1. Au4Sb [Imma]: DFT-r2SCAN formation energy 0.12 eV per atom
2. Na2MgPuS4 [P2/m]: DFT-r2SCAN mean electron effective mass 14.00 electron masses